{"formula": "Y3Al5O12 garnet", "case": "Br dopant on an O site", "xc": "DFT (r2SCAN)", "remark": "this charge state isn't settled", "dNN(Br–Al) at q = 0 [angstrom]": 2.29, "off-center distance of the Br dopant, charge state 0 [angstrom]": 0.30}
{"formula": "an O vacancy near the interface of HfO2/SiO2 on Si(001) (model 2)", "case": "2.8 Å into the amorphous SiO2 from interface 3, the second interface of SiO2 with HfO2, at a site bonded to 2 Si, Fermi level at the VBM of Si, against O2 molecules", "xc": "DFT (r2SCAN)", "remark": "one site in one model; not converged with the cell's size; not checked against measurements", "formation energy of the +2 charge state [eV]": 7.54}
{"formula": "atomic Al adsorbed on Al-terminated γ-TiAl(110) precovered with 15.3 Al per nm²", "case": "A = 1.37 nm²", "xc": "rev-vdW-DF2", "shortest Al_ads–Al_surf distance [angstrom]": 2.69}
{"formula": "bare Ru(0001)", "case": "band of the antisymmetric deformation of CH3 bonded to N (the lower in wavenumber of 2 such; one mode per cell) at the reacting site after the step NMe2* → MeN=CH2* + H* (earlier: NMe2 is adsorbed alone), 1.0 nm² cell", "xc": "r²SCAN+rVV10", "remark": "such values missed their lab check in r2SCAN+rVV10; the product may have lower forms", "vibrational frequency in the harmonic approximation [cm^-1]": 1422, "harmonic wavenumber after deuteration (H → D) [cm^-1]": 1023}
{"formula": "non-crystalline In-Ga oxide of metal composition In:Ga = 2:1", "case": "O atom (neighbours Ga at 1.88 Å (which has 5 O), In at 2.06 Å (5 O), In at 2.29 Å (6 O), In at 2.39 Å (6 O); 2.56 Å from the defect) at interstitial H (charge -1; as H on metal; nearest metals In at 1.7 Å, Ga at 2.6 Å, In at 2.8 Å, In at 3.0 Å and In at 3.4 Å)", "xc": "DFT (r2SCAN)", "remark": "not checked against measurements; a learned potential made the glass; usually not the lowest form at this charge; includes a lasting rearrangement of the glass; without the cell's charged background, about 0.2 eV higher per unit of positive charge; with the core hole its sign may differ", "initial-state O 1s core-level binding energy shift relative to the O average in the defect-free film [eV]": -0.06, "O 1s binding energy shift in the initial-state approximation, relative to the same atom without the defect [eV]": -0.54}
{"formula": "As on Al's site near the interface of Al2O3 on cation-terminated In0.5Ga0.5As(001)", "case": "2.1 Å into the amorphous Al2O3 from interface 1, the upper cation-terminated (001) face of In0.5Ga0.5As against Al2O3, at a site bonded to 6 O", "xc": "hybrid DFT (HSE06)", "remark": "one site in one model; one charge is only metastable; includes a wider rearrangement of the stack; not converged with the cell's size; this method missed its lab check", "(+1/0) charge transition level above the VBM of amorphous Al2O3 [eV]": 1.32, "trap level (+1/0) below EC of a-Al2O3 [eV]": 4.12}
{"formula": "bare rutile SnO2(110)", "case": "ligand transfer O* + COF2 → O-COF* + F*, which hands F to a top Sn atom (originally bonded to 5 O), 1.29 nm² cell", "xc": "r²SCAN+rVV10", "remark": "not checked against measurements; sensitive to the slab's thickness", "reactant adsorption energy before reaction (negative means binding) [eV]": -1.73, "reaction energy ΔEr from the isolated reactants to the product [eV]": -2.64}
{"formula": "a 5-atom In cluster on bare GaAs(110)", "case": "unreacted with the surface", "xc": "rev-vdW-DF2", "remark": "the same calculation in r2SCAN+rVV10 missed its lab check; a larger cell may hold a lower, longer shape; the flat form isn't level", "ΔE(upright or heaped − flat-lying) [eV]": -0.12}
{"formula": "vitreous LaAlO3", "case": "reaction Al-O + CH3OH → Al-OCH3 + H-O of one molecule with one Al-O bond, local environment of one typical 1.75 Å bond: 4 O around the attacked Al, 2 Al and 2 La around the departing O, with angles of 85°, 121° and 126° to the bond at the latter", "xc": "r²SCAN on r²SCAN+rVV10 geometries", "remark": "barely checked against measurements; a learned potential made the glass; other bonds change too; probably about 0.2 eV too low, to judge by coupled cluster on molecules; the search is unsure in glasses with a metal; the attacked bond doesn't fully break; a higher saddle may lie on the way", "transition state energy ETS (referenced to the free gas and pristine glass) [eV]": 3.48}
{"formula": "amorphous-phase Ga2O3", "case": "Ga atom (bonded to 4 O at 1.79 to 1.91 Å), sample 6, generated by quenching, no defect introduced", "xc": "r²SCAN with semicore states", "remark": "such values missed their lab check; a learned potential made the glass; the sign means little, as η is near 1", "⁷¹Ga QCC (C_Q) [MHz]": -21.7}
{"formula": "InGaZnO4 (R3m) doped with niobium to 4.9×10²⁰ atoms/cm³ (4% of the gallium sites)", "case": "non-SOC calculation, crystal with distinct Ga and Zn layers, ordered array of charge-neutral dopants, local symmetry Cs, undoped lattice constants from r2SCAN", "xc": "DFT (r2SCAN)", "remark": "the same calculation in HSE06 missed its lab check", "optical effective mass along the c axis (undoped host, rigid bands, same electron concentration) [m_e]": 0.424, "basal-plane (⊥ c) electron conductivity mass of the pristine host under equivalent rigid-band n-type doping [m_e]": 0.411}
{"formula": "Gd-doped monoclinic HfO2 (P21/c) with Gd on 6.25% of cation sites and charge-compensating vacancies on 1.56% of O sites", "case": "lattice-matched to the polar phase's (111) plane under +3% biaxial strain, own minimum-energy orientation, cation disorder from a single Hf30Gd2O63 SQS", "xc": "DFT (LDA)", "remark": "not checked against measurements", "energy referenced to the polar Pca21 film [meV per formula unit]": -39.7}